First-principles data

formula & space group & method & C$_{44}$ [GPa] \\
\hline
sodium thioarsenite (Na$_3$AsS$_3$) & R3c, no. 161 & PET-MAD-S 1.6 (machine-learned potential) & 15.24 \\